formula  case  functional  remark  dipolar ⁹³Nb hyperfine coupling T (A∥ = A_iso + 2T) [MHz]
m-hafnium dioxide  defect pair of Nb substituting for Hf and Y substituting for Hf, charge -1, spin 1/2, about C1 symmetry, nucleus: Nb with 7 O at 2.00 to 2.26 Å, part of the defect and with the most spin  r²SCAN on HSE06 geometries  transition-metal guests' couplings missed their lab check; the orbital term is left out, and may be large; in a test radical the isotropic part was over 25% off the all-electron value  -87.2